Computed values

GGA-PBE predicts that BaSe<sub>2</sub> (C2/c) (remark: doubtful) has a harmonic average of the effective mass of holes over crystal directions of 1.117 m_e. LDA predicts that BiSbSnTe<sub>4</sub> (R3m) (remark: doubtful: the gap is so narrow that the bands may be inverted) has a harmonic average of the effective mass of holes over crystal directions of 0.074 m_e. GGA-PBEsol gives ZnHfO3 (R3c) a harmonic average of the effective mass of holes over crystal directions of 2.697 m_e. GGA-PBEsol gives ilmenite-type CaO<sub>3</sub>Sn (remark: doubtful) a harmonic average of the effective mass of holes over crystal directions of 2.166 m_e. r²SCAN predicts that CdPbSSe (I-4m2) has a harmonic average of the effective mass of holes over crystal directions of 0.284 m_e. GLLB-SC predicts that BiSbSeTe<sub>2</sub> (R3m) (remark: doubtful: the gap is so narrow that the bands may be inverted) has a harmonic average of the effective mass of holes over crystal directions of 0.096 m_e. MS2 predicts that Li<sub>2</sub>NbO<sub>6</sub>Ta (R3) has a harmonic average of the effective mass of holes over crystal directions of 1.917 m_e. LDA predicts that Hf<sub>2</sub>SSe<sub>3</sub> (Pm) has a harmonic average of the effective mass of holes over crystal directions of 0.254 m_e. rVV10 gives Br<sub>4</sub>Cl<sub>4</sub>HfZr (P2) (remark: doubtful) a harmonic average of the effective mass of holes over crystal directions of 1.526 m_e. PBE+D3(BJ) predicts that alpha-V2O5 (Pmmn) has a harmonic average of the effective mass of holes over crystal directions of 3.171 m_e. GGA-PBE gives Zr2PbSiO8 (I-4m2) (remark: doubtful) a harmonic average of the effective mass of holes over crystal directions of 3.590 m_e. GGA-PBE gives GeO<sub>8</sub>Si<sub>2</sub>Sn (P3) (remark: doubtful) a harmonic average of the effective mass of holes over crystal directions of 3.295 m_e. LDA gives a sheet of BN (Fmm2) (3 layers) a harmonic average of the effective mass of holes over crystal directions of 0.675 m_e. GGA-PBE gives O<sub>3</sub>SiZn (C2/m) (remark: doubtful) a harmonic average of the effective mass of holes over crystal directions of 1.547 m_e. GGA-PBEsol gives Ge<sub>2</sub>S<sub>3</sub>Se (P1) (remark: doubtful) a harmonic average of the effective mass of holes over crystal directions of 2.046 m_e. GGA-PBE gives InGaAl4B2P8 (Pm) a harmonic average of the effective mass of holes over crystal directions of 0.295 m_e and an enthalpy of mixing ΔH<sub>mix</sub> from the Pm end members GaAl<sub>2</sub>BP<sub>4</sub> and InAl<sub>2</sub>BP<sub>4</sub> of -10.99 meV atom⁻¹. GGA-PBEsol predicts that CsKAg2TiTe4 (Pma2) (remark: doubtful) has a harmonic average of the effective mass of holes over crystal directions of 0.435 m_e. GGA-PBE predicts that Al<sub>2</sub>NbO<sub>8</sub>Ta (Cm) has a harmonic average of the effective mass of holes over crystal directions of 2.946 m_e and an enthalpy of mixing ΔH<sub>mix</sub> from the C2/m end members AlTaO<sub>4</sub> and AlNbO<sub>4</sub> of 0.287 meV atom⁻¹. rSCAN predicts that Bi<sub>3</sub>GaO<sub>6</sub> (R3) (remark: doubtful) has a harmonic average of the effective mass of holes over crystal directions of 1.144 m_e. r²SCAN predicts that AgCsF<sub>6</sub>GaK (F-43m) (remark: doubtful) has a harmonic average of the effective mass of holes over crystal directions of 2.651 m_e. PBE+D3 predicts that BiBr<sub>2</sub>S<sub>2</sub>Sb (Pmn2<sub>1</sub>) has a harmonic average of the effective mass of holes over crystal directions of 0.890 m_e. GGA-PBEsol predicts that AlCuO<sub>8</sub>W<sub>2</sub> (C2/c) has a harmonic average of the effective mass of holes over crystal directions of 2.454 m_e. PBEsol+D3(BJ) predicts that InAlAs2 (Cm) has a harmonic average of the effective mass of holes over crystal directions of 0.126 m_e. WC predicts that alpha-Li<sub>3</sub>N has a harmonic average of the effective mass of holes over crystal directions of 1.353 m_e. r²SCAN gives Hf<sub>2</sub>S<sub>3</sub>Se<sub>4</sub>Sn<sub>2</sub>Te (P1) (remark: doubtful) a harmonic average of the effective mass of holes over crystal directions of 2.616 m_e. GGA-PBEsol gives In<sub>2</sub>N<sub>3</sub>Sc (Immm) a harmonic average of the effective mass of holes over crystal directions of 0.426 m_e and an enthalpy of mixing ΔH<sub>mix</sub> from the Fm-3m end members ScN and InN of 52.03 meV atom⁻¹. revPBE+D3(BJ) gives a 2D form of 4H-GaSe (4-layer-thick film) a harmonic average of the effective mass of holes over crystal directions of 3.008 m_e. PBEsol+D3 gives a 2D form of SSe<sub>3</sub>Sn<sub>2</sub> (Cm) (2-layer-thick film) a harmonic average of the effective mass of holes over crystal directions of 0.355 m_e. PBE+D3(BJ) gives a 2D form of CdCl<sub>2</sub> (P-4m2) (5-layer-thick film) a harmonic average of the effective mass of holes over crystal directions of 1.155 m_e. r2SCAN+D3(BJ) predicts that Sr4Se3S (Pm-3m) has a harmonic average of the effective mass of holes over crystal directions of 0.474 m_e, an isotropic shear modulus μ (Hill approximation) of 32.38 GPa, an E<sub>VRH</sub> of 79.46 GPa, a maximum zone-centre vibrational frequency of the computational cell of 176.5 cm⁻¹, an enthalpy of mixing ΔH<sub>mix</sub> from the Fm-3m end members SrSe and SrS of 10.32 meV atom⁻¹ and a Poisson's ratio from the Hill-averaged bulk and shear moduli of 0.227. LAK gives Al<sub>4</sub>As<sub>3</sub>P (P-43m) a harmonic average of the effective mass of holes over crystal directions of 0.305 m_e, an isotropic shear modulus μ (Hill approximation) of 50.35 GPa, an E<sub>VRH</sub> of 124.3 GPa, a maximum zone-centre vibrational frequency of the computational cell of 405.3 cm⁻¹, an enthalpy of mixing ΔH<sub>mix</sub> from the F-43m end members AlAs and AlP of 7.232 meV atom⁻¹ and a Poisson's ratio from the Hill-averaged bulk and shear moduli of 0.234. AM05 gives La2BiAlO6 (R-3) a harmonic average of the effective mass of holes over crystal directions of 1.971 m_e.